Calculated properties

substrate-free 1L 2H-MoS2 with one Cl adatom
functional: r2SCAN+rVV10 with spin–orbit coupling
remark: such values missed their lab check
transition level above valence band (+1/0): 0.25 eV
transition level below conduction band (+1/0): 1.48 eV
transition level relative to the vacuum level (+1/0): -5.88 eV
transition level above valence band (0/-1): 1.14 eV
transition level below conduction band (0/-1): 0.58 eV
transition level relative to the vacuum level (0/-1): -4.98 eV

indium gallium zinc oxide [No. 10], magnesium-vacancy pair (Mg_Zn–V_O), cation-ordered structure, O site coordinated by 3 In + 1 Zn, average distance 2.12 Å, total magnetic moment 1 μB for q = +1 and 0 μB for q = 0, metastable configuration for q = 0
functional: DD-r2SCAN
remark: one charge is never the lowest (negative U); the pair isn't bound at some charges
transition level above valence band (+1/0): 3.21 eV
transition level below conduction band (+1/0): 0.87 eV

GeSi3 [P-4m2], Al on Ge's site, an ordered alloy
functional: hybrid DFT (HSE06)
remark: may be too deep; this method missed its lab check
transition level above valence band (0/-1): 0.18 eV
transition level below conduction band (0/-1): 0.74 eV

wurtzite InN [P63mc], interstitial Na
functional: DD-RSH-CAM + a hydrogenic model with r2SCAN's band mass
remark: an unsure finite-size correction; a lower state may be missing; this method missed its lab check
transition level above valence band (+1/0): 0.68 eV
transition level below conduction band (+1/0): 0.00 eV

cubic boron monoarsenide, hydrogen atom occupying an arsenic lattice site (H_As)
functional: r2SCAN with HSE06 band edges
remark: a lower state may be missing
transition level above valence band (0/-1): 0.93 eV
transition level below conduction band (0/-1): 0.89 eV

CuAu-ordered Ga0.5Al0.5As [No. 115], platinum atom occupying a gallium lattice site (Pt_Ga), atomically ordered alloy
functional: DD-RSH-CAM
remark: spin-orbit coupling matters here, and is left out; less sure for a partly filled d or f shell; a charge may not be stable
transition level above valence band (+2/+1): 0.01 eV
transition level below conduction band (+2/+1): 2.02 eV

monoclinic hafnium(IV) oxide [No. 14], osmium atom occupying a hafnium lattice site (Os_Hf), total magnetization (μB): 1 for q = +3, 2 for q = +2
functional: DFT (r2SCAN)
remark: the host itself traps this carrier about as well; this method missed its lab check
transition level above valence band (+3/+2): 0.01 eV
transition level below conduction band (+3/+2): 4.57 eV

a vacancy of Te in free-standing monolayer GaTe
functional: rev-vdW-DF2
remark: such values missed their lab check
transition level above valence band (+2/+1): -0.35 eV
transition level below conduction band (+2/+1): 1.81 eV
transition level relative to the vacuum level (+2/+1): -5.85 eV
transition level above valence band (+1/0): -0.10 eV
transition level below conduction band (+1/0): 1.56 eV
transition level relative to the vacuum level (+1/0): -5.60 eV